{"compound": "gaseous SeH(SiMe3)", "system": "name: hydrido(trimethylsilyl)selenium", "method": "PBE0-D3(BJ)//ωB97X-D3(BJ)", "remark": "not checked against measurements; the ion is at best metastable", "adiabatic electron affinity (anion is a weakly bound complex of fragments) [eV]": -0.50, "VDE of the anion (dissociated into weakly bound fragments) [eV]": 1.68}
{"compound": "pristine Si–Co–Si-terminated (111) surface of CoSi2", "system": "etch step NF3(g) → F (on 1 Si) + NF2 (near the surface, with no covalent bond to it) (NF3 breaking its N-F bond), simulation cell with a 1.10 nm² cross-section parallel to the surface", "method": "RPBE//r2SCAN+rVV10", "remark": "not checked against measurements", "adsorption energy before reaction (negative if bound) [eV]": 0.07}
{"compound": "Al", "space_group": "Fm-3m", "system": "Cu-N pair (Cu on Al's site and interstitial N), 108-site supercell", "method": "PBEsol on rescaled r2SCAN geometries", "remark": "not checked against measurements; takes r2SCAN's k-mesh correction, which is too large for this functional; may not be converged with the k-mesh; only an order of magnitude, with no vibrational entropy", "log₁₀ K_pair at 100 °C (dilute-limit equilibrium ratio of pair concentration to the product of isolated-solute concentrations, all per host atom)": 1.8, "log₁₀ K_pair at 400 °C (dilute-limit equilibrium ratio of pair concentration to the product of isolated-solute concentrations, all per host atom)": 1.6}
{"compound": "O3* on O-precovered Ru(0001), 9.8 O nm⁻²", "system": "1.02 nm² of surface per periodic cell", "method": "r2SCAN+rVV10//rev-vdW-DF2", "remark": "the same calculation in rev-vdW-DF2 missed its lab check on clean surfaces; an adsorbed state may be short-lived; it may split as it lands", "E_ads (negative if bound) [eV]": -3.03}
{"compound": "Al(C2H5)3Cl(ads) → Al(C2H5)3(ads) + Cl(ads) on Al-terminated γ-TiAl(110)", "method": "harmonic transition-state theory on rev-vdW-DF2", "remark": "this method missed its lab check on barriers; only an estimate, as no saddle converged", "log10(kf/s⁻¹) at 200 °C": 7.5, "log10(kf/s⁻¹) at 300 °C": 8.4, "log10(kf/s⁻¹) at 400 °C": 9.1, "log10 of the backward rate constant in site⁻¹ s⁻¹ at 300 °C and unit coverages": 9.1}
{"compound": "SiH3(NEt2) adsorbed on Si0.5Ge0.5(100)-(2×1), with one H on each dimer atom", "system": "adsorbed as the whole molecule, 0.82 per square nanometre", "method": "HSE06-D3//r2SCAN+rVV10", "remark": "not checked against measurements; one random arrangement of the alloy", "adsorption energy E_ads (negative = exothermic) [eV]": -0.61}
{"compound": "amorphous In-Ga-Zn oxide (In:Ga:Zn = 1:2:1)", "system": "Zn atom (bonded to 4 O; 2.46 Å from the defect) at an O vacancy holding two H (charge +2; as one H on metal and a hydroxyl; the missing O was bonded to 1 In, 2 Ga and 1 Zn; nearest metals Zn at 1.8 Å, In at 2.0 Å, Ga at 2.4 Å, Ga at 2.8 Å and Ga at 3.2 Å)", "method": "LAK on r2SCAN geometries", "remark": "such values missed their lab check; a learned potential made the glass; includes a lasting rearrangement of the glass; the sign means little, as η is near 1", "zinc-67 quadrupolar coupling C_Q [MHz]": 12.7}
{"compound": "gaseous AsH2(CF3)", "system": "name: (trifluoromethyl)arsine", "method": "r2SCAN-D4//ωB97X-D3(BJ)", "remark": "this method's mean absolute error is over its lab check's limit", "VIE [eV]": 10.69}
{"compound": "monoclinic HfO2", "space_group": "P21/c", "system": "carbon-scandium pair (C_O–Sc_Hf), charge +3, at a 3-fold site of O, C1 symmetry, local vibrational mode: the 3rd highest of 3", "method": "r²SCAN", "remark": "may lie within the host's longitudinal optical band", "normalized kinetic energy distribution (KED) weight in the mode for a neighboring O atom 1.35 Å away from the defect's C": 0.43, "normalized kinetic energy distribution (KED) weight in the mode for a neighboring O atom 1.32 Å away from the defect's C": 0.36, "fractional contribution of the defect's carbon atom to the kinetic energy of the mode": 0.17}
{"compound": "gas-phase DEA reaction CFBrI2 + e⁻ → CBrI2⁻ + F", "method": "ωB97M-V//ωB97X-D3(BJ)", "remark": "not checked against measurements", "0 K thermochemical threshold energy [eV]": 2.01}
{"compound": "SiH2OC(CH3)(CHC(CH3)(O)) adsorbed on Ni/Si-terminated NiSi(010) (axes b < a < c)", "method": "rev-vdW-DF2", "remark": "some starts fell apart, so it may be short-lived", "d_max(C-C) within the adsorbate [Å]": 1.53, "longest carbon-oxygen bond length in the adsorbate [Å]": 1.55, "intramolecular O–Si bond length of the adsorbed species [Å]": 1.88, "longest silicon-hydrogen bond length in the adsorbate [Å]": 1.72}
{"compound": "freestanding ZrO2 membrane with (001) faces and 3 cation layers, derived from the monoclinic P21/c polymorph", "system": "zero adsorbate coverage", "method": "r2SCAN on r2SCAN+rVV10 geometries", "remark": "not checked against measurements; it may have no barrier to the lower form; only metastable", "E_surf (mean of both faces) [J/m2]": 1.8, "ΔE_tot w.r.t. the bulk P21/c phase [meV per cation]": 998.1, "magnitude of the vacuum potential step across the slab [eV]": 0.23}
{"compound": "gas-phase reaction TaH3Cp2 → TaH2Cp2 + H", "method": "r2SCAN+rVV10//PBE0-D3(BJ)", "remark": "not checked against measurements", "reaction enthalpy at 298 K [kJ mol⁻¹]": 263.6}
{"compound": "dried amorphous SiO2, with strained, exposed Si and 1.4 free OH per nm²", "system": "surface O atom (bonded to Si, and to C of the adsorbate; 1.9 Å below the adsorbate-free surface's top heavy atom) beside reacted hexafluorobutadiene (inserted into a surface Si-O bond), coverage 0.69 per nm²", "method": "HSE06 ΔSCF on r2SCAN+rVV10 geometries", "remark": "its lab check passed, but had no case like this; one small patch, and a learned potential made the glass; the surface is metastable, as it has a lower form; other products may be lower", "BE(O 1s) relative to E_vac of the surface prior to adsorption (single-line experimental calibration) [eV]": 539.15, "O 1s CLS relative to the substrate component [eV]": 0.99}
{"compound": "a single Co adatom on Co(0001) with Sn in a quarter of its top layer", "method": "RPBE", "remark": "the same calculation in r2SCAN+rVV10 missed its lab check on metal adatoms; the added element's arrangement is assumed", "adsorption energy relative to the free atom (negative = bound) [eV]": -3.155}
{"compound": "ZnO", "system": "silicon-vacancy pair (Si_Zn–V_Zn), minimum-energy configuration at every charge state", "method": "r²SCAN", "remark": "not checked against measurements", "relaxation volume in charge state 0 [Å3]": -3.5, "strain derivative of the formation energy in charge state 0 under tensile biaxial strain in the (001) plane [meV/%]": 7, "dE_f/dε for uniaxial stress ∥ [100] (ε > 0 in tension, q = 0, min. over orientations) [meV/%]": -14, "maximum ∂E_form/∂ε over orientations, uniaxial tension along [100] with lateral relaxation, charge state 0 [meV/%]": 16}
{"compound": "gaseous NiI", "system": "name: nickel monoiodide", "method": "PBE0-D3(BJ)//ωB97X-D3(BJ)", "remark": "not checked against measurements; the double hybrid and the other functionals disagree; includes a large, rough spin-orbit shift; a ground state's spin is unsure", "adiabatic ionization energy (AIE) [eV]": 8.43}
{"compound": "reaction Ta(CO)3* → Ta(CO)2* + CO* on ε-TaN(10-11)", "method": "non-spin-polarized r2SCAN+rVV10//rev-vdW-DF2", "remark": "the same calculation in rev-vdW-DF2 missed its lab check; these minima needn't be the lowest", "forward barrier height from the neighbouring reactant-side minimum to the transition state [eV]": 0.365, "reverse activation barrier from the local minimum immediately after the transition state [eV]": 0.453}
{"compound": "pristine TiN (100) facet", "system": "C atom (bonded to 3 H and Pt; one of 3 alike) of intact adsorbed Pt(MeCp)Me3, adsorbed at a surface density of 0.86 × 10¹⁴ per cm²", "method": "RPBE ΔSCF on r2SCAN+rVV10 geometries", "remark": "its lab check passed, but had no case like this; partly dissociated, with a bond stretched by over 18%", "Fermi-referenced C 1s XPS binding energy calibrated to a single measured peak [eV]": 283.94}
{"compound": "[Ga(H2O)6]³⁺ in aqueous solution", "system": "octahedral, spin multiplicity 1", "method": "ωB97M-V/SMD//B3LYP-D4 with no outer waters", "min. Ga–O(aqua) Wiberg bond order (WBO)": 0.40, "WBI_max(Ga–OH₂)": 0.41}
{"compound": "defect complex V_O + 2 F near the heterointerface of an amorphous HfO2 film on amorphous InGaZn4O7", "system": "in the amorphous InGaZn4O7, 0.6 Å away from interface 1", "method": "HSE06", "remark": "one site in one model; not checked against measurements", "Eb relative to 2 free F atoms (positive if bound), at fixed charge q = 0 [eV]": 10.05}
{"compound": "alpha-quartz GeO2", "system": "sodium-for-germanium substitution", "method": "DD-RSH-CAM", "remark": "this charge state isn't settled", "d_min(Na–O), q = +3 [Å]": 2.20, "magnitude of the Na displacement from its lattice site for defect charge +3 [Å]": 2.15, "d_min(Na–O), q = +2 [Å]": 2.15, "magnitude of the Na displacement from its lattice site for defect charge +2 [Å]": 1.89, "d_min(Na–O), q = -1 [Å]": 2.34, "magnitude of the Na displacement from its lattice site for defect charge -1 [Å]": 1.23}
{"compound": "ScPdSn", "space_group": "P-62c", "system": "at the r2SCAN equilibrium geometry", "method": "r2SCAN with spin–orbit coupling", "⟨vF⟩ [×10⁵ m/s]": 3.14}
{"compound": "+2 charge state of a peroxide created by self-trapping of holes in a-In-Ga-O (In-to-Ga ratio of 1 to 2)", "system": "on atoms within a few Å of an O site at the top of the valence band, originally bonded to Ga at 1.81 Å, Ga at 1.86 Å", "method": "r²SCAN", "remark": "a learned potential made the glass; not checked against measurements, and a related check on crystals missed; one site in one model", "(2+/0) thermodynamic transition level below the conduction band edge [eV]": 1.68, "(2+/0) thermodynamic transition level above the valence band edge [eV]": 0.06}
{"compound": "gaseous TiCp(OH)3⁺", "system": "doublet, cation of: (cyclopentadienyl)trihydroxotitanium", "method": "ωB97X-D3(BJ)", "zero-point vibrational energy (ZPVE) [eV]": 3.301}
{"compound": "reaction GeHI2(g) + e⁻ → GeI2⁺(g) + H(g) + 2e⁻", "method": "CCSD(T)//ωB97X-D3(BJ)", "remark": "not checked against measurements", "0 K thermochemical threshold energy [eV]": 10.43}
{"compound": "one adsorbed Cu atom on an Pd(100) substrate", "method": "transition-state theory on r2SCAN+rVV10 with PBEsol's prefactor", "remark": "this method missed its lab check on barriers; the slab's magnetism may be an artefact", "adatom hop rate per path along the easy diffusion direction at 25 °C [s⁻¹]": 1.0, "adatom hop rate per path along the easy diffusion direction at 100 °C [s⁻¹]": 340, "adatom hop rate per path along the easy diffusion direction at 250 °C [s⁻¹]": 260000, "adatom hop rate per path along the easy diffusion direction at 400 °C [s⁻¹]": 1e+07}
{"compound": "gas-phase ion-pair formation e⁻ + SiHMe(OEt) → SiH(OEt)⁺ + CH3⁻ + e⁻", "method": "CCSD(T)//ωB97X-D3(BJ)", "remark": "not checked against measurements", "0 K thermochemical threshold energy [eV]": 10.49}
{"compound": "H-terminated Si(100)-(2×1), one H per surface dimer atom", "system": "bis(cyclopentadienyl)ruthenium adsorbed, cell footprint 1.18 nm²", "method": "r2SCAN+rVV10", "change in surface dipole moment per simulation cell upon adsorption (positive when its positive end faces outward) [e Å]": 0.16, "vibrational zero-point term in the adsorption energy [eV]": 0.01, "ΔS_ads^harm at 250 °C, 1 bar [J/(mol K)]": -159}
{"compound": "gas-phase reaction SnMe4 + NH3 → SnMe3(NH2) + CH4", "method": "r2SCAN-D4//PBE0-D3(BJ)", "remark": "not checked against measurements", "reaction enthalpy at 298 K [kJ mol⁻¹]": -24.4}
{"compound": "SiF3N(CH3)2 dissociation into N(CH3)2 and SiF3 on the Si-terminated (011) surface of MnP-type RhSi (lattice axes b < a < c)", "method": "harmonic transition-state theory on RPBE//rev-vdW-DF2", "log10 of the backward rate constant in site⁻¹ s⁻¹ at 300 °C and unit coverages": 1.4, "log₁₀ of the surface reaction probability per collision from the gas phase at 300 °C": -11.7}
{"compound": "step from cyclo[C(O)CH2CH2CHCHCH2CH2CH]* and O* (initial state) to cyclo[C(O)CH2CHCHCHCH2CH2CH]* and OH* (final state) on the Cu(111) facet", "method": "r2SCAN+rVV10//rev-vdW-DF2", "remark": "the same calculation in rev-vdW-DF2 missed its lab check", "activation barrier with respect to the separately adsorbed reactants [eV]": 0.51}